First-principles data

one Ti atom on free-standing pristine monolayer h-BN, at 2% biaxial tension (adsorption site, 72-atom periodic sheet) was studied in HSE06+rVV10 on r²SCAN+rVV10 geometries, where its highest occupied level relative to vacuum on the atom side equals -3.51 eV and its LUMO energy relative to the vacuum level on the atom's side equals -1.77 eV. Within transition-state theory on ωB97M-V//r²SCAN+rVV10, the reaction C3H9Si* + H2O → C3H10OSi + H* at a full inhibitor layer of (dimethylamino)trimethylsilane (bound by SiMe3(NMe2) + H* → SiC3H9* + C2H7N; 0.7 per nm²) on methylated amorphous SiO2 with 2.8 × 10¹⁴ Si-CH3/cm² and 1.4 × 10¹⁴ OH/cm² (SiOCH model) (1.45 nm² periodic slab, gas held at 10 Pa) (remark: r2SCAN+rVV10 missed its lab check on layers' densities and losses; one patch of a glass that a learned potential made; the slab may have a lower form) is found to have an Arrhenius activation energy referenced to the adsorbed state at 250 °C of 1.43 eV, a log10 of the first-order rate constant for reaction of the adsorbed species, in s⁻¹, at 250 °C of -4.0, a log10 of the reverse rate constant in s⁻¹ at 250 °C of -3.2, an Arrhenius desorption energy E_des of the gaseous product, T = 250 °C of 0.81 eV, a log10 k_des (k_des in s⁻¹) for the gaseous product at 250 °C of 9.8 and a log10 of the reactive uptake coefficient at 250 °C of -16.5. Within CCSD(T)//ωB97X-D3(BJ), gaseous HfEt(NMe2) (name: (dimethylamido)(ethyl)hafnium) (remark: not checked against measurements; the spin-orbit correction may lower a closed shell slightly too much) is found to have a vertical ionisation energy (VIE) of 6.39 eV and an IP_ad (cation rearranges during geometry optimization) of 6.05 eV. The reaction O-[C5H13O2Si]* + HfCp(NMe2)3 → O-Hf(C5H5)(NMe2)2* + [C5H13O2Si]NMe2* (HfCp(NMe2)3 = (cyclopentadienyl)tris(dimethylamido)hafnium) at a full inhibitor layer of trimethoxy(propyl)silane (bound by Si(nPr)(OMe)3 + H* → SiC5H13O2* + CH4O; 2.5 per nm²), less one molecule per cell, on amorphous HfO2 with 6.7 OH per nm² (1.19 nm² cell, gas at 10 Pa) was studied in transition-state theory on ωB97M-V//r²SCAN+rVV10 (remark: not checked against measurements; a by-product's leaving isn't counted; a higher saddle may lie on the way; an unconfirmed saddle; one patch of a glass that a learned potential made; other bonds change too; the product can fall back, so it assumes a further step that takes 1 s; with estimated vibrations), where its log10 of the site-normalized net reaction rate in s⁻¹ at 150 °C, with competing channels neglected equals -15.1, its log10 of the site-normalized net reaction rate in s⁻¹ at 250 °C, with competing channels neglected equals -15.7 and its log10 of the site-normalized net reaction rate in s⁻¹ at 350 °C, with competing channels neglected equals -16.1. Within RPBE, interstitial B at the Σ5 (310)[001] symmetric tilt grain boundary in fluorite CoSi2 (1.12 at/nm² of solute) (remark: not checked against measurements; a lower structure may exist) is found to have an E_seg (best site, relative to the matching site in bulk CoSi2, negative if bound) of -2.37 eV. Ga-doped wurtzite Al0.75Sc0.25N with Ga on 8.33% of cation sites ((0001)-oriented film at +1% biaxial strain, single Al32Sc12Ga4N48 special quasirandom structure, monodomain) was studied in r2SCAN meta-GGA (remark: not checked against measurements), where its piezoelectric stress coefficient e33 equals 2.34 C m⁻², its piezoelectric stress coefficient e31 equals -0.63 C m⁻², its piezoelectric stress coefficient e15 equals -0.19 C m⁻² and its effective piezoelectric stress coefficient e31,f of a clamped film equals -1.86 C m⁻². Within r2SCAN meta-GGA, a Ga atom (bonded to 5 O; 3.59 Å from the defect) at interstitial H (charge -1; as H on metal; nearest metals Ga at 1.7 Å, In at 2.3 Å, Ga at 2.5 Å, Ga at 2.6 Å and Zn at 3.1 Å) in amorphous InGaZnO4 quenched at 270 K/ps (remark: such values missed their lab check; a learned potential made the glass; usually not the lowest form at this charge) is found to have a ⁷¹Ga quadrupole coupling C_Q (eQV_zz/h) of 15.4 MHz and an asymmetry parameter of the nuclear quadrupole interaction of 0.87. Within LAK on r²SCAN geometries, a Zn atom (bonded to 4 O; 3.05 Å from the defect) at interstitial H (charge -1; as H on metal; nearest metals Zn at 1.7 Å, Zn at 1.8 Å, Zn at 2.5 Å, Zn at 2.6 Å and Zn at 3.0 Å) in amorphous In-Zn oxide (In:Zn = 1:3) (remark: such values missed their lab check; a learned potential made the glass; usually not the lowest form at this charge; includes a lasting rearrangement of the glass) is found to have a ⁶⁷Zn NQCC (C_Q) of 27.5 MHz.